Simulation summary

Task: estimate the r²SCAN result for La6Sn2N in Fm-3m.
Answer: ΔH_f -0.80 eV/atom

Q: What does r²SCAN give for Ca4HoO(BO3)3 in Cm?
A: The elastic stiffness C46 is 5.5 GPa.

Q: What does r²SCAN give for Rb3Na(SeO3)2 in P-3m1?
A: The energy above the hull (EAH) is 0.0 meV atom⁻¹, the cohesion energy is 3.70 eV/atom and the mass per unit volume is 3.82 g/cm3.

Task: estimate the r²SCAN+rVV10 result for Ag4SbTe4 in C2/m.
Answer: N(E_F) with SOC 0.34 per eV per atom

Q: What does r²SCAN+U give for Rb2PuBr6 in P21/c?
A: The Rb 4p orbital occupancy per atom is 6.0, the band center ε_4p − E_VBM of occupied Rb states is -9.24 eV, the Pu 6d orbital occupancy per atom is 2.3, the Pu 5f orbital occupancy per atom is 4.9, the band center ε_5f − E_VBM of occupied Pu states is -1.64 eV and the Br 4p orbital occupancy per atom is 5.4.

Q: What does r²SCAN give for La12Ni6Sn in Im-3?
A: The imaginary part of the interband dielectric function at 3 eV is 13 and the imaginary part of the interband dielectric function at 5 eV is 5.8.

Q: What does r²SCAN give for Nb5PdAu4 in P4/mmm?
A: The bare intraband plasma frequency ħω_p is 6.35 eV, the smallest eigenvalue of the unscreened plasma frequency tensor is 4.80 eV, the lowest-energy plasmon is 13.06 eV, the −ε_1/ε_2 at 633 nm is 0.51, the percentage of solar radiation absorbed by an opaque slab is 33 % and the VLT (10 nm film) is 27 %.

Q: What does r²SCAN + SOC give for TlGeF3 in P2_1/m?
A: The spin splitting of the valence band is 0.00 meV, the VB spin-splitting coefficient α is 0.00 eV Å, the conduction-band spin splitting Δ_c is 0.00 meV and the CB spin-splitting coefficient α is 0.00 eV Å.

Q: What does r²SCAN give for HoAu3 in Pmmn?
A: The ΔH_f is -0.79 eV/atom.

Q: What does r²SCAN+rVV10 give for Cs3YTh2Te6 in C2/m?
A: The computed E_gap with SO coupling is 0.00 eV.

Task: estimate the r²SCAN result for KAuF6 in R-3m.
Answer: slope of E_g versus pressure -35.9 meV/GPa, computed dE_g/d ln V 0.77 eV, computed derivative of the smallest direct gap with respect to ln V 0.61 eV and B 21.4 GPa

Q: What does r²SCAN give for Tl4Si5O12 in C2/c?
A: The minimum silicon–oxygen bond distance d_min is 1.60 angstrom and the minimum thallium–oxygen bond distance d_min is 2.47 angstrom.